Simulation summary

When interstitial H in amorphous Ga-Zn-O with an Ga/Zn atomic ratio of 1/5 is calculated with DD-PBE0 (remark: a learned potential made the glass; not checked against measurements), the (+1/-1) transition level standard deviation over samples (most stable site per charge, only hydride configurations in the -1 state) is 0.14 eV.
When V_O in a-In-Ga-Zn-O (In:Ga:Zn = 2:1:2) is calculated with DD-PBE0 (remark: a learned potential made the glass; not checked against measurements), the std. dev. over samples of the +2/0 transition energy level, most stable site for each charge is 0.17 eV.